{"formula": "surface site with coordination number 5 on α-AlF3(01-12)", "case": "reaction Al* + 3 F* + NMe3(g) → Al vacancy + AlF3(NMe3)(g) at a top Al atom (originally bonded to 5 F), periodic surface cell, 1.92 nm² in area", "xc": "HSE06-D3(BJ)//r²SCAN+rVV10", "remark": "not checked against measurements", "overall reaction energy per removed atom [eV]": 3.23}